Simulation summary

crystal; symmetry; functional; remark; net moment [μB per atom]
Li3V4As4; P4mm; r2SCAN; -; 0.00
BaFe2O4; I-4; PBE; -; 0.00
LiSr2Cd; Fm-3m; r2SCAN; -; 0.00
CaU3O10; P1; r2SCAN; -; 0.00
SrBr2·H2O; Pnma; r2SCAN+rVV10; -; 0.00
Na2LiBO3; P-1; r2SCAN; -; 0.00
PtTiS2; R-3m; r2SCAN; -; 0.00
γ-MoNi3; -; PBE; -; 0.00
KTeO2F; Cm; r2SCAN; -; 0.00
La3Pt3Bi4; I-43d; r2SCAN+rVV10; -; 0.00
CsOH·2H2O; I4mm; r2SCAN+rVV10; -; 0.00
Sm4Mn2FeB6; R-3m; r2SCAN; 4f moments left out; 0.00
BiAsO4; I41/amd; r2SCAN+rVV10; -; 0.00
FeAl3O6; Pc; r2SCAN; -; 0.00
Bi2Sn2Se2S3; P-3m1; r2SCAN+rVV10; -; 0.00
ordered K1.5Na0.5S; Ibam; r2SCAN; -; 0.00